Task: estimate the HSE06 with spin-orbit coupling result for NaPdAg (F4̄3m, cubic).
Answer: abs(E_node − E_F) for the nearest Weyl or Dirac node (HSE06) 0.49 eV, Δk_W of the Weyl points nearest E_F (HSE06) 0.22 Å⁻¹, minimum HSE06 gap on a sphere enclosing the nearest Weyl or Dirac point 0.056 eV and log₁₀ of the HSE06 free-electron density n (cm⁻³) at 300 K 21.2